Calculated properties

According to r2SCAN, neutral interstitial N in HgZnC<sub>4</sub>N<sub>4</sub>Se<sub>4</sub> (P1) (28-atom cell) (remark: doubtful: it relaxed to a cell whose proportions differ from the given one's by over 8%) has a calculated widest gap near the Fermi level of 1.050 eV and a calculated gap between filled and empty levels of 1.050 eV.
At the r2SCAN level, a substitutional Ge impurity in fcc iron (Fm-3m) (1 in 27) (remark: doubtful) shows a net spin moment of the cell of 71.89 μB.
At the r2SCAN level, CaHf2Ir2 (I4/mmm) shows an energy of formation of -0.83 eV per atom.
At the LDA level, BeHg<sub>3</sub>Te<sub>2</sub>S<sub>2</sub> (Amm2) shows a calculated band gap of 0.00 eV.
At the rev-vdW-DF2 level, the (110) surface of Cs2RbGaF6 (Fm-3m) (9.7 Å film) (remark: doubtful: it includes the strain energy of another functional's geometry) shows a surface energy of 0.46 J/m².
At the MS-PBEl level, As on the Si site (site 2 of 2) in LaThPt<sub>4</sub>Si<sub>4</sub> (C2/m) (1 in 12) (remark: doubtful: it includes the strain energy of another functional's geometry) shows a substitution energy of -0.13 eV.
At the HSE06 level, neutral antisite Al on the Zn sublattice in Zn<sub>2</sub>CrAl<sub>3</sub>O<sub>8</sub> (R-3m) (28-atom cell) (remark: doubtful: the moment doesn't fit the electron count, so bands are partly filled on this k-mesh) shows a calculated widest gap near the Fermi level of 3.588 eV, a calculated gap between filled and empty levels of 0.000 eV, a net spin moment of the cell of 6.75 μB and a largest spin moment on one atom of 3.410 μB.
According to r2SCAN, Ge on the Al site (site 1 of 2) in GaAl<sub>4</sub>As<sub>3</sub>Sb<sub>2</sub> (I-4m2) (1 in 20) has a lattice constant a of 4.161 Å, a lattice constant c of 29.44 Å, a mean distance from the doped site to its 4 nearest neighbours of 2.615 Å and a change in volume per atom of 0.455 %.
At the LDA level, SnGe<sub>5</sub>Se<sub>3</sub>Te<sub>3</sub> (Cm) (remark: doubtful: it includes the strain energy of another functional's geometry) shows an energy of formation of -0.16 eV per atom.
According to PBEsol, a Sc<sub>4</sub>AgZn<sub>5</sub>(110) slab (P4/mmm) (6.9 Å film) has a surface energy of 1.34 J/m².
According to LDA, neutral antisite Mg on the Zn sublattice (site 3 of 5) in MgZn<sub>5</sub>S<sub>5</sub>Se (Cm) (36-atom cell, from the pure elements) (remark: doubtful: it includes the strain energy of another functional's geometry) has a defect formation energy of -1.41 eV.
According to PBEsol, Ag<sub>5</sub>Cu<sub>2</sub> (R-3m) has a volume of 15.3 Å³ per atom.
According to LAK, Lu on the Ti site in Sn<sub>2</sub>TiO<sub>4</sub> (P4<sub>2</sub>/mbc) (1 in 4) (remark: doubtful: it includes the strain energy of another functional's geometry) has a substitution energy of 0.29 eV.
According to r2SCAN, Mg substituting for Zn (8-fold site) in Au5AgZn4 (P4/mmm) (1 in 16) has a substitution energy of -0.81 eV.
According to N12, Pb<sub>4</sub>S<sub>3</sub>Se (P2<sub>1</sub>/m) (remark: doubtful: it includes the strain energy of another functional's geometry) has an energy of formation of -0.44 eV per atom.
According to r2SCAN, a neutral In-site vacancy in a sheet of InSiS<sub>3</sub> (30-atom cell) has a calculated widest gap near the Fermi level of 1.059 eV and a calculated gap between filled and empty levels of 0.000 eV.
At the GFN1-xTB (tight binding) level, Pb4SeTe2S (Cmmm) shows a shear modulus (Hill average) of 46.85 GPa, a Young's modulus (Hill average) of 121.2 GPa, a highest zone-centre vibration of the computed cell of 205.4 cm⁻¹, a Poisson's ratio (Hill average) of 0.294, a longitudinal speed of sound in a polycrystal of 4.229 km/s and a transverse speed of sound in a polycrystal of 2.286 km/s.
At the HSE06 level, Gd2Pd4Si3Ge (Amm2) shows a net moment of 1.43 μB per atom.
At the HSEsol level, a BeZnS<sub>2</sub>(010) slab (Pmc2<sub>1</sub>) (18.8 Å film) shows a calculated band gap of 4.16 eV.
According to LDA (VWN), Ba<sub>2</sub>Sr<sub>4</sub>N<sub>3</sub>H<sub>3</sub> (C2/m) (remark: doubtful) has a hole mass (harmonic mean over directions) of 1.525 m_e.
At the r²SCAN+rVV10 level, a neutral Ta-site vacancy (next to 12 Fe, 3 Mg and 1 Ta) in MgTa<sub>3</sub>Fe<sub>8</sub> (P3m1) (36-atom cell, from the pure elements) (remark: doubtful: it includes the strain energy of another functional's geometry) shows a defect formation energy of 3.86 eV.
According to DD-RSH-CAM, a neutral Te-site vacancy (site 5 of 6) in Mg<sub>3</sub>Cd<sub>2</sub>HgTe<sub>6</sub> (Cm) (36-atom cell) has a calculated widest gap near the Fermi level of 2.331 eV and a calculated gap between filled and empty levels of 2.331 eV.
According to r2SCAN, BaZn2Bi2 (P-3m1) has a lattice constant a of 4.709 Å and a lattice constant c of 8.111 Å.
At the PBEsol level, a neutral Hf vacancy in HfZrGe2As2 (P4mm) (24-atom cell) shows a density of states within about 0.4 eV of the Fermi level of 0.470 states/eV per atom.